Calculated properties

an adlayer of atomic F on Al/Cu-terminated η2-CuAl(001) (axes b < c < a) (1.23 nm² cell) was studied in rev-vdW-DF2, where its work function (0.8 per nm²) equals 4.51 eV, its mean Bader charge per adsorbate (0.8 per nm²) equals -0.90 e, its work function (2.4 per nm²) equals 5.34 eV, its mean Bader charge per adsorbate (2.4 per nm²) equals -0.90 e, its work function (4.1 per nm²) equals 6.13 eV and its mean Bader charge per adsorbate (4.1 per nm²) equals -0.89 e.
the gas-phase protolysis MoH2(EtCp)2 + CH3OH → MoH(CH3O)(EtCp)2 + H2 was studied in PBE0-D3(BJ)//ωB97X-D3(BJ) (remark: the same calculation in ωB97M-V missed its lab check on transition metals' reaction enthalpies), where its reaction enthalpy at 298 K equals 15.8 kJ/mol.
Within HSE06 ΔSCF on r2SCAN geometries, an In atom (neighbours O at 2.12, 2.17, 2.20, 2.23 and 2.48 Å; H at 1.83 Å; nearest metal In at 3.23 Å; 1.83 Å from the defect) at interstitial H (charge -1; as H on metal; nearest metals In at 1.8 Å, In at 2.0 Å, In at 3.0 Å, In at 3.4 Å and Ga at 3.5 Å) in amorphous In-Ga oxide (In:Ga = 2:1) (remark: not checked against measurements; a learned potential made the glass; usually not the lowest form at this charge; includes a lasting rearrangement of the glass; without the cell's charged background, about 0.2 eV higher per unit of positive charge) is found to have a core-level In 3d binding-energy shift (relative to its element's mean in the defect-free film) of 0.10 eV.
Within DFT (r2SCAN), Si on Hf's site next to a vacancy of Hf in HfO2 (space group Pca21) (charge -4, C1 symmetry, local vibrational mode: the highest of 3, mainly a stretch of O-Si) is found to have a share of the mode's kinetic energy (on an O 1.58 Å from the defect's Si) of 0.59 and a share of the mode's kinetic energy (on the defect's Si) of 0.38.
an ordinary near-interface As–As bond in Al2O3/GaAs(001) (As-terminated substrate) (1.5 Å into the GaAs from interface 2, the lower As-terminated (001) face of GaAs against Al2O3, total charge 0, reaction: among the atoms of As-As + H2, a step that breaks As-As, As-H, As-H, O-Al and Al-H and forms As-H, As-H and As-H) was studied in r2SCAN+rVV10 (remark: one path at one site in one model; a more direct path may be much lower; more than one step, with one saddle converged; r2SCAN's zero-point terms may not suit the hybrids; not checked against measurements), where its energy of the transition state relative to the neutral site alone and H2 in the gas equals 0.94 eV.
Within rev-vdW-DF2, the band of the antisymmetric deformation of CH3 bonded to N (the higher in wavenumber of 2 such; 2 modes per cell) at the reacting site before the step SiMe3* → SiMe2* + Me* (earlier: SiMe3(NMe2) dissociates at its bond to NMe2) on bare iridium (111) substrate (1.0 nm² cell) (remark: not checked against measurements) is found to have an infrared intensity (per cell, field normal to the surface) of 1.0 km/mol.
Within transition-state theory on ωB97M-V//r2SCAN+rVV10, the reaction GeCl2(g) + Cl* → GeCl3* (insertion in a surface bond) at a surface Ge atom on (2×1) phase of Cl-covered Ge(001) (2.56 nm² cell) (remark: not checked against measurements) is found to have a log10 of the rate of crossing the barrier in s⁻¹ (from the gas at 1 Torr, per free site, 300 °C) of -3.2, a log10 of the rate of crossing the barrier in s⁻¹ (from the gas at 1 Torr, per free site, 400 °C) of -2.6, a log10 of the rate of crossing the barrier in s⁻¹ (from the gas at 1 Torr, per free site, 500 °C) of -2.1, a log10 of the rate constant of crossing the barrier in s⁻¹ (from the adsorbed state, 300 °C) of 5.3, a log10 of the rate constant of crossing the barrier in s⁻¹ (from the adsorbed state, 400 °C) of 6.3 and a log10 of the rate constant of crossing the barrier in s⁻¹ (from the adsorbed state, 500 °C) of 7.0.
Within ωB97M-V//ωB97X-D3(BJ), the gas-phase dissociation MnCp(C2Me2)(CO)⁺ → MnCp(CO) + MeC≡CMe⁺ (C2Me2: 2-butyne) (remark: not checked against measurements; a ground state's spin is unsure) is found to have a dissociation energy at 0 K of 3.95 eV.